DFT results

LaAgAs₂ [Pbcm, No. 57]; r²SCAN; E_f: -0.96 eV per atom
Cd₁₆Zn₇SnSe₁₆S₈ [P1, No. 1], no spin; HSEsol; density: 5.36 g cm⁻³
InGeTe₃ [P3̄1m, No. 162]; r²SCAN; r2SCAN-calculated ε_inf: 10.69
BeHgSi2As4 [I-4]; HSE06; theoretical bandgap: 1.68 eV
Ba₄Zr₃TiO₁₂ [I4mm, No. 107]; r2SCANh; E_f: -3.56 eV per atom
Y₂Zn₃Ge [Pmc2₁, No. 26]; r²SCAN; total magnetic moment per atom: 0.00 Bohr magnetons per atom
ThIr₂O₆ [P3̄1m, No. 162], (0001) surface; r²SCAN; surface energy: 1.17 J/m²
Zn₈RuTa₇O₂₈ [P1, No. 1]; r²SCAN; E_f: -2.41 eV per atom
Hg₃TeS₂ [C2, No. 5], carriers: holes; HSE06 with spin-orbit coupling where it matters, at 300 K; valence-band DOS effective mass m_d* from HSE06: 0.77 m_0
YFe₄P₂ [P4₂/mnm, No. 136]; r²SCAN; density: 6.40 g cm⁻³; decomposition energy (negative if stable): 40 meV atom⁻¹; crystal binding energy relative to isolated atoms: 4.87 eV per atom; DOS at the Fermi level: 0.49 per eV per atom
Ca7SnMo8O32 [I-4]; r2SCANh; density: 4.45 g cm⁻³; decomposition energy (negative if stable): 23 meV atom⁻¹
HfTaSi [Fmmm], (311) surface; r²SCAN; work function Φ: 4.24 eV
Sc2Zr5O13 [R3], neutral Sc vacancy, Sc-rich; r²SCAN; formation energy: 12.61 eV
high-temperature clinoenstatite (MgSiO₃) [C2/c, No. 15], neutral vacant silicon site (Va_Si), Si-rich; r²SCAN; formation energy: 12.82 eV
Zr4CoCu [P4/mcc], (110) surface; r²SCAN; work function Φ: 3.25 eV
Ni₄Al [P4/mmm, No. 123]; r²SCAN; B_0: 205 GPa